Simulation summary

compound & space group & system & functional & result \\
\hline
K2ZnZrS4 & Cm & - & r2SCAN meta-GGA & volume per atom 23.5 Å³/atom \\
TiHfMg2O6 & R3, #146 & neutral O vacancy & r²SCAN+U & total magnetic moment change ΔM upon vacancy formation 2 μB \\